DFT results

compound  symmetry  case  theory  remark  result
NiMnF6  #148  -  GGA-PBEsol  -  volume 12 Å³/atom
SnMn2F6  #162  -  PET-OMat-S (machine-learned potential)  -  shear modulus (Hill average) 21.32 GPa; Young's modulus (Hill average) 57.25 GPa; elastic constant C11 98.38 GPa; elastic constant C12 55.41 GPa; elastic constant C13 49.81 GPa; elastic constant C33 61.52 GPa
AuV4C2S  #187  point defect Fe_V (site 2 of 2), substituted fraction x = 1/16  optPBE-vdW  doubtful: it includes the strain energy of another functional's geometry  substitution energy 1.4 eV
(11-20) Co2BaF6 surface  #162  slab thickness = 5.3 Å  GGA-PBEsol  -  electron affinity 4.6 eV
AlCo3Fe2  #10  -  r²SCAN  -  lattice constant a 4.002 Å; lattice constant b 2.845 Å; lattice constant c 6.333 Å; density 7.655 g/cm³; mean distance to the nearest neighbour 2.437 Å; mean distance from Al to its 8 nearest neighbours 2.478 Å
(010) BiSb3Te6 surface  #11  slab thickness = 6.4 Å  HSE  doubtful  ionization energy 4.5 eV
Ti3Ni3GeSi2  -  (10-10) film, about 10 Å thick (on the ordered crystal's own axes)  GGA-PBEsol  -  density of states within about 0.2 eV of the Fermi level 0.764 states/eV per atom
Ba2SiGeTe6  #1  -  GGA-PBEsol  -  density 5.372 g/cm³; mean distance to the nearest neighbour 2.724 Å; lattice constant a 5.673 Å; lattice constant b 7.802 Å; lattice constant c 8.091 Å; mean distance from Si to its 4 nearest neighbours 2.527 Å